Within TASK, a Si vacancy near the interface of SiO2 on the polar faces of 4H-SiC (model 3) (3.2 Å into the 4H-SiC from interface 1, the Si face, (0001), of 4H-SiC against SiO2, at a site bonded to 4 C) (remark: one site in one model; shallow levels aren't counted; the defect moves or rebonds away from this site) is found to have a stable charge with the Fermi level at the VBM of 4H-SiC of 2 e and a stable charge with the Fermi level at the CBM of 4H-SiC of -3 e.